Calculated properties

[HSE06] Ca₂TiNi₃As₄ in No. 21, Sn_As defect (site 2 of 3), 1 of 12 replaced: density of states within about 0.4 eV of the Fermi energy = 0.328 states/eV per atom
[r2SCAN] TaTi2O6 in P42/mnm, F substituting for O (site 1 of 2), 1 in 24: a-axis lattice constant = 4.697 Å, unit-cell parameter c = 9.029 Å, avg. dopant–NN distance (3 neighbors) = 2.151 Å, relative change in mean atomic volume = 0.781 %
[r2SCAN+rVV10] HfZrCoSi₂ in No. 12, (010) facet, d_slab = 3.8 Å: density of states within about 0.2 eV of the Fermi energy = 0.954 states/eV per atom
[HSE06] FePt₅Zn₄ in No. 123, (110) facet, d_slab = 7.9 Å: calculated energy gap = 0.00 eV
[PBEsol] InGa₂PSb₂ in No. 8, (010) facet, d_slab = 8.5 Å: surface energy = 0.50 J m⁻²
[LC-ωPBE] Mg₂NH in No. 227: calculated energy gap = 6.60 eV
[r2SCAN] In2GaP2As in P-3m1, Se substituting for As, 1 in 4: density of states within about 0.4 eV of the Fermi energy = 0.394 states/eV per atom
[r2SCAN+SOC] HfMoGe in No. 157, Sc_Hf defect, 1 of 9 replaced (remark: doubtful: it includes the strain energy of another functional's geometry): substitutional energy = 0.18 eV